r2SCAN+rVV10 predicts that triclinic C$_{16}$H$_{20}$Gd$_2$O$_{20}$S$_2$ (P$\bar{1}$) has a hole mass (at 5° from a) of 2.8 m_e and a hole mass (at 3° from c) of 6.7 m_e.
r2SCAN+rVV10 gives monoclinic ZrGeCl$_6$ (C2/m) a hole mass (along [101]) of 0.31 m_e, a hole mass (along [10−1]) of 0.54 m_e and a hole mass (along b) of 6.3 m_e.
r2SCAN+rVV10 gives orthorhombic ordered PbTe$_{0.25}$Se$_{0.75}$ (Cmmm) a hole mass (along c) of 0.13 m_e, a hole mass (along a) of 0.14 m_e and a hole mass (along b) of 0.20 m_e.
r²SCAN predicts that rhombohedral Ba$_2$AmTaO$_6$ (R$\bar{3}$) has a hole mass (in the ab plane) of 3.5 m_e and a hole mass (along c) of 4.2 m_e.